{"compound": "lone Mn adatom on biaxially stretched single-layer WSe2 (1.5% tensile strain)", "method": "r2SCAN+rVV10", "distance to the closest Se atom at the energetically most favorable site [Å]": 2.63, "vertical adatom height in the most favourable adsorption site, referenced to the clean surface's outermost atom [Å]": 1.72, "Bader charge at the lowest-energy site [e]": 0.63, "magnitude of the Hirshfeld atomic spin population N↑ − N↓ of the adatom at the minimum-energy site [Bohr magnetons]": 5.24}